{"compound": "BaLa3Ru7IrB8", "space_group": "P-1", "method": "r2SCAN meta-GGA", "shear modulus [GPa]": 58, "Young's modulus [GPa]": 156}
{"compound": "(100) Ca3Nb4O12Cl2 surface", "space_group": "C2/c, #15", "method": "r2SCAN meta-GGA", "ionization energy [eV]": 8.36}